First-principles data

W [Im-3m], slip by 1/2[1-11] on (110) | LDA on r2SCAN geometries (remark: not checked against measurements) | unstable stacking-fault energy, relaxed only along the normal: 1814 mJ/m²
α-cristobalite SiO2(101) slab terminated by 4.9 single Si–OH groups per nm² of surface, etch step (*O)3ZrF + HCl(g) → (*O)2ZrClF···*OH (HCl adding across the Zr-O back bond; Zr in place of the reacting Si atom), periodic slab with a lateral area of 1.63 nm² | RPBE//r2SCAN+rVV10 (remark: r2SCAN+rVV10 missed its lab check on barriers; a lower adsorbed state, with the proton already passed, may exist) | barrier height ΔE‡ above the adsorbed pre-reaction complex: 0.27 eV
amorphous Al2O3 with 7.2 OH per nm², reaction O-H* + AlMe2(OiPr) → O-AlMe(OiPr)* + CH4 (AlMe2(OiPr) = isopropoxodimethylaluminium), 1.11 nm² cell, gas at 10 Pa | transition-state theory on ωB97M-V//r2SCAN+rVV10 (remark: r2SCAN+rVV10 missed its lab check on sticking probabilities; includes a surface proton's move; one patch of a glass that a learned potential made; the slab has a lower form; with estimated vibrations) | base-10 logarithm of the unimolecular rate constant from the adsorbed state in s⁻¹ at 250 °C: 4.1
polar orthorhombic ZrO2 (space group 29) with cation-site Ca at 3.12% and compensating O vacancies on 1.56% of the O sublattice, (111) film with εxx = εyy = +1% in the film plane, one Zr31CaO63 SQS supercell, homogeneous reversal, former spacer layers carrying the polarization afterwards and former polar layers acting as spacers | LDA (remark: the same calculation in r2SCAN+rVV10 missed its lab check; real films switch at far lower fields) | Ec (intrinsic, max. path slope, forward): 7.9 MV/cm | homogeneous-switching coercive field from the path's steepest slope, backward: 6.6 MV/cm